First-principles data

Formula  Case  Functional  Remark  Result
amorphous SiO2 surface bearing 4.1 OH groups per nm²  dicarbonyl(methylcyclopentadienyl)(nitrosyl)molybdenum adsorbed on a full inhibitor layer of acetic acid (bound by AcOH + OH* → C2H3O2* + H2O; 3.4 per nm²), less one molecule per cell,, 1.45 nm² cell  transition-state theory on r2SCAN+rVV10  not checked against measurements; one patch of a glass that a learned potential made; the slab has a lower form; with estimated vibrations  molecular desorption activation energy from the local Arrhenius slope at 250 °C 0.66 eV; log10 of the prefactor of molecular desorption in s⁻¹ at 250 °C 17.9; log10 of the molecular desorption rate constant in s⁻¹ at 150 °C 10.0; log10 of the molecular desorption rate constant in s⁻¹ at 250 °C 11.5; log10 of the molecular desorption rate constant in s⁻¹ at 350 °C 12.5
clean (110) facet of W  bis(acetylacetonato)dioxomolybdenum adsorbed on a full inhibitor layer of butanethiol (bound by BuSH → C4H9S* + ½ H2; 6.1 per nm²), less one molecule per cell,, 1.48 nm² cell  transition-state theory on optB88-vdW//r2SCAN+rVV10  not checked against measurements; the reference layer relaxed to a lower form; with estimated vibrations  molecular desorption activation energy from the local Arrhenius slope at 250 °C 1.03 eV; log10 of the molecular desorption rate constant in s⁻¹ at 150 °C 6.3; log10 of the molecular desorption rate constant in s⁻¹ at 250 °C 8.7; log10 of the molecular desorption rate constant in s⁻¹ at 350 °C 10.2
bare Ru(10-10)  MoO2Cl2 adsorbed on a full inhibitor layer of (dimethylamino)trimethylsilane (bound by SiMe3(NMe2) → SiC5H14N* + ½ H2; 2.2 per nm²), 0.92 nm² cell  transition-state theory on rev-vdW-DF2//r2SCAN+rVV10  not checked against measurements; its electronic state is in doubt; r2SCAN+rVV10's magnetism here may be an artefact; with estimated vibrations  molecular desorption activation energy from the local Arrhenius slope at 400 °C 3.28 eV; log10 of the molecular desorption rate constant in s⁻¹ at 250 °C -14.2; log10 of the molecular desorption rate constant in s⁻¹ at 400 °C -7.2; log10 of the molecular desorption rate constant in s⁻¹ at 550 °C -2.7
wz-CoO(0001) with 5.7 bridging OH nm⁻², as a model of the native oxide on cobalt  H2O adsorbed on a full inhibitor layer of butylphosphonic acid (bound by BuPO3H2 → PC4H10O3* + H*; 2.8 per nm²), 1.40 nm² cell  transition-state theory on optB88-vdW//r2SCAN+rVV10  r2SCAN+rVV10 missed its lab check on layers' densities and losses; includes a rearrangement of the surface; this method nearly closes the oxide's gap  molecular desorption activation energy from the local Arrhenius slope at 250 °C 0.48 eV; log10 of the molecular desorption rate constant in s⁻¹ at 150 °C 10.9; log10 of the molecular desorption rate constant in s⁻¹ at 250 °C 12.0; log10 of the molecular desorption rate constant in s⁻¹ at 350 °C 12.7
AlN(0001), with NH2 on three in four of the top Al atoms and NH3 on the rest, carrying the product of N-H* + Mo(NMe2)4 → N-Mo(NMe2)3* + HNMe2  H2 adsorbed, 1.00 nm² cell  transition-state theory on rev-vdW-DF2//r2SCAN+rVV10  not checked against measurements; its electronic state is in doubt; the polar slab has an unscreened field; the precursor's own reaction is doubtful; the reference surface relaxed to a lower form  molecular desorption activation energy from the local Arrhenius slope at 250 °C 0.01 eV; log10 of the molecular desorption rate constant in s⁻¹ at 150 °C 12.3; log10 of the molecular desorption rate constant in s⁻¹ at 250 °C 12.4; log10 of the molecular desorption rate constant in s⁻¹ at 350 °C 12.4; log10 of the molecular desorption rate constant in s⁻¹ at 450 °C 12.3
clean (111) facet of Cu  bis(cyclopentadienyl)dimethylhafnium adsorbed on a full inhibitor layer of pyridine (bound by pyridine → C5H4N* + ½ H2; 4.7 per nm²), less one molecule per cell,, 1.48 nm² cell  transition-state theory on r2SCAN+rVV10  not checked against measurements; with estimated vibrations  molecular desorption activation energy from the local Arrhenius slope at 250 °C 0.61 eV; log10 of the prefactor of molecular desorption in s⁻¹ at 250 °C 17.8; log10 of the molecular desorption rate constant in s⁻¹ at 150 °C 10.5; log10 of the molecular desorption rate constant in s⁻¹ at 250 °C 11.9; log10 of the molecular desorption rate constant in s⁻¹ at 350 °C 12.8
hydrogen-passivated Si0.5Ge0.5(100)-(2×1) surface with a single H on every dimer atom  bis(cyclopentadienyl)ruthenium adsorbed, 1.22 nm² cell  transition-state theory on optB88-vdW//r2SCAN+rVV10  not checked against measurements; one random arrangement of the alloy  molecular desorption activation energy from the local Arrhenius slope at 250 °C 0.59 eV; log10 of the molecular desorption rate constant in s⁻¹ at 150 °C 9.2; log10 of the molecular desorption rate constant in s⁻¹ at 250 °C 10.6; log10 of the molecular desorption rate constant in s⁻¹ at 350 °C 11.5; log10 of the molecular desorption rate constant in s⁻¹ at 450 °C 12.1
clean (111) facet of Rh  MoCl5 adsorbed on a full inhibitor layer of (dimethylamino)trimethylsilane (bound by SiMe3(NMe2) → SiC5H14N* + ½ H2; 2.0 per nm²), 0.99 nm² cell  transition-state theory on r2SCAN+rVV10  not checked against measurements; r2SCAN+rVV10's magnetism here may be an artefact; the inhibitors move aside, over an unknown barrier; with estimated vibrations  molecular desorption activation energy from the local Arrhenius slope at 400 °C 3.93 eV; log10 of the prefactor of molecular desorption in s⁻¹ at 400 °C 18.4; log10 of the molecular desorption rate constant in s⁻¹ at 250 °C -19.5; log10 of the molecular desorption rate constant in s⁻¹ at 400 °C -11.0; log10 of the molecular desorption rate constant in s⁻¹ at 550 °C -5.7
clean (110) surface of NiAl  MoF6 adsorbed, 0.92 nm² cell  transition-state theory on r2SCAN+rVV10  not checked against measurements; the adsorbed molecule has a nearly broken bond  molecular desorption activation energy from the local Arrhenius slope at 250 °C 3.15 eV; log10 of the prefactor of molecular desorption in s⁻¹ at 250 °C 17.1; log10 of the molecular desorption rate constant in s⁻¹ at 150 °C -20.5; log10 of the molecular desorption rate constant in s⁻¹ at 250 °C -13.3; log10 of the molecular desorption rate constant in s⁻¹ at 350 °C -8.4; log10 of the molecular desorption rate constant in s⁻¹ at 450 °C -4.9
β-Si3N4(0001) with 6.0 OH and 6.0 NH per nm², carrying the product of O-H* + Mo(C6H6)2 → O-Mo(C6H6)(C6H6·H)*  H2 adsorbed, 1.50 nm² cell  transition-state theory on HSE06-D3(BJ)//r2SCAN+rVV10  not checked against measurements; the slab has a lower form  molecular desorption activation energy from the local Arrhenius slope at 250 °C 0.01 eV; log10 of the molecular desorption rate constant in s⁻¹ at 150 °C 12.7; log10 of the molecular desorption rate constant in s⁻¹ at 250 °C 12.7; log10 of the molecular desorption rate constant in s⁻¹ at 350 °C 12.7; log10 of the molecular desorption rate constant in s⁻¹ at 450 °C 12.7
amorphous HfO2 with 6.7 OH per nm²  (dimethylamino)dimethyl(3,3,3-trifluoropropyl)silane adsorbed, 1.19 nm² cell  transition-state theory on r2SCAN+rVV10  not checked against measurements; one patch of a glass that a learned potential made  molecular desorption activation energy from the local Arrhenius slope at 250 °C 1.23 eV; log10 of the prefactor of molecular desorption in s⁻¹ at 250 °C 20.2; log10 of the molecular desorption rate constant in s⁻¹ at 150 °C 5.5; log10 of the molecular desorption rate constant in s⁻¹ at 250 °C 8.3; log10 of the molecular desorption rate constant in s⁻¹ at 350 °C 10.2; log10 of the molecular desorption rate constant in s⁻¹ at 450 °C 11.5
clean (0001) facet of Co  bis(acetylacetonato)dicarbonylruthenium adsorbed, 1.47 nm² cell  transition-state theory on rev-vdW-DF2//r2SCAN+rVV10  this method missed its lab check on desorption; crowded by its periodic images; the adsorbed molecule has a nearly broken bond  molecular desorption activation energy from the local Arrhenius slope at 250 °C 1.88 eV; log10 of the molecular desorption rate constant in s⁻¹ at 150 °C -0.8; log10 of the molecular desorption rate constant in s⁻¹ at 250 °C 3.6; log10 of the molecular desorption rate constant in s⁻¹ at 350 °C 6.4; log10 of the molecular desorption rate constant in s⁻¹ at 450 °C 8.5
clean (100) surface of TiN  trimethylindium adsorbed on a full inhibitor layer of aniline (bound by aniline → C6H6N* + ½ H2; 4.5 per nm²), less one molecule per cell,, 1.78 nm² cell  transition-state theory on r2SCAN+rVV10  not checked against measurements; with estimated vibrations  molecular desorption activation energy from the local Arrhenius slope at 250 °C 0.99 eV; log10 of the prefactor of molecular desorption in s⁻¹ at 250 °C 18.3; log10 of the molecular desorption rate constant in s⁻¹ at 150 °C 6.5; log10 of the molecular desorption rate constant in s⁻¹ at 250 °C 8.8; log10 of the molecular desorption rate constant in s⁻¹ at 350 °C 10.3
bare CoSi2(111), ending in a Si-Co-Si trilayer  tricarbonyl(trimethylenemethane)ruthenium adsorbed on a full inhibitor layer of (dimethylamino)trimethylsilane (bound by SiMe3(NMe2) → SiC5H14N* + H*; 2.7 per nm²), less one molecule per cell,, 1.10 nm² cell  transition-state theory on optB88-vdW//r2SCAN+rVV10  not checked against measurements; with estimated vibrations  molecular desorption activation energy from the local Arrhenius slope at 250 °C 0.86 eV; log10 of the molecular desorption rate constant in s⁻¹ at 150 °C 7.3; log10 of the molecular desorption rate constant in s⁻¹ at 250 °C 9.3; log10 of the molecular desorption rate constant in s⁻¹ at 350 °C 10.6
bare Ir(111)  MoO2Cl2 adsorbed on a full inhibitor layer of (dimethylamino)trimethylsilane (bound by SiMe3(NMe2) → SiC5H14N* + ½ H2; 1.9 per nm²), 1.59 nm² cell  transition-state theory on r2SCAN+rVV10  not checked against measurements; with estimated vibrations  molecular desorption activation energy from the local Arrhenius slope at 400 °C 0.93 eV; log10 of the prefactor of molecular desorption in s⁻¹ at 400 °C 17.9; log10 of the molecular desorption rate constant in s⁻¹ at 250 °C 8.9; log10 of the molecular desorption rate constant in s⁻¹ at 400 °C 10.9; log10 of the molecular desorption rate constant in s⁻¹ at 550 °C 12.2
bare W2N(001) with the tetragonal β-Mo2N structure  bis(ethylcyclopentadienyl)ruthenium adsorbed, 1.46 nm² cell  transition-state theory on r2SCAN+rVV10  not checked against measurements; crowded by its periodic images; the adsorbed molecule has a nearly broken bond; the slab has a lower form  molecular desorption activation energy from the local Arrhenius slope at 250 °C 4.60 eV; log10 of the prefactor of molecular desorption in s⁻¹ at 250 °C 19.7; log10 of the molecular desorption rate constant in s⁻¹ at 150 °C -35.0; log10 of the molecular desorption rate constant in s⁻¹ at 250 °C -24.5; log10 of the molecular desorption rate constant in s⁻¹ at 350 °C -17.4; log10 of the molecular desorption rate constant in s⁻¹ at 450 °C -12.4